PdSrP (No. 109), (100) surface, d_slab = 6.3 Å by MS1 -> workfunction 3.5 eV
Y2Al3Si2 (C2/m) by r²SCAN -> electronic DOS in a window of about ±0.2 eV centered on the Fermi energy 0.277 states/eV per atom
TaRhCoZn (F-43m) by GGA-PBEsol -> total magnetic moment per atom 0.2 Bohr magnetons per atom
CaGeSeO₆ (No. 149) by HSE -> volume per atom 12 Å³/atom